DFT-LDA predicts that ordered Cs0.5Rb0.5CaSb (P4mm) has a direction-averaged hole mass mh (harmonic mean) of 0.838 m0. r²SCAN+D4 predicts that SrCaNCl (R3m) (remark: doubtful) has a direction-averaged hole mass mh (harmonic mean) of 2.794 m0.